Calculated properties

According to mBEEF, the Mo_W defect in bismuth tungsten oxide (space group Aea2, no. 41) (1-in-4 replacement) (remark: doubtful: it includes the strain energy of another functional's geometry) has a substitution energy of 0.51 eV.
At the PET-OMat-S (machine-learned potential) level, the Ba_La defect in La2Ru3Fe (space group R-3m, no. 166) (1-in-8 replacement) shows a substitution energy of 2.21 eV.
According to AM05, the Hg_Al defect (site 2 of 2) in D022 niobium trialuminide (1-in-27 replacement) (remark: doubtful: it includes the strain energy of another functional's geometry) has a substitution energy of 1.05 eV.
According to r2SCAN+SOC, the Ti_V defect (site 3 of 3) in HfV3In2C2 (space group P3m1, no. 156) (1-in-12 replacement) has a substitution energy of -0.85 eV.
At the HSE06 level, the S_O defect in Sc6Al2O (space group Fm-3m, no. 225) (1-in-4 replacement) shows a substitution energy of 2.94 eV.
According to HSE06, the Li_Ga defect (9-fold site) in LaPt6Ga4 (space group P-6m2, no. 187) (1-in-12 replacement) has a substitution energy of 0.57 eV.
According to PBEsol, the In_Sn defect in Zr6IrSn2 (space group P-62m, no. 189) (1-in-6 replacement) has a substitution energy of 0.85 eV.
At the MS1 level, V substituting for Sn in stannite Cu2CdSnS4 (space group I-42m) (1 in 4) (remark: doubtful: it includes the strain energy of another functional's geometry) shows a substitution energy of -1.22 eV.
According to MACE-MPA-0 (machine-learned potential), Ag substituting for Mg in MgB4 (space group Pnma) (1 in 8) has a substitution energy of 1.72 eV.
According to HSE06+D3(BJ), the Y_Sr defect in SrBi2O4 (space group C2/m, no. 12) (1-in-4 replacement) has a substitution energy of -0.67 eV.
According to vdW-DF-C09, the N_S defect (site 2 of 3) in SnPtS3Te (space group P3m1, no. 156) (1-in-12 replacement) (remark: doubtful: it includes the strain energy of another functional's geometry) has a substitution energy of 3.04 eV.
At the r2SCAN+D3(BJ) level, P substituting for S (site 1 of 7) in Ta2Sn2S7Se (space group P3m1) (1 in 28) shows a substitution energy of 2.15 eV.